PBEsol on HSE06 geometries gives the (S_N + Ti_Al) complex in wurtzite aluminium nitride (P63mc) (charge +1, spin 1/2, about Cs symmetry, nucleus: Al with 4 N at 1.85 to 1.94 Å, 2.72 Å from the atom with the most spin) (remark: the sign means little, as η is near 1) an e²qQ/h of ²⁷Al of -6.41 MHz.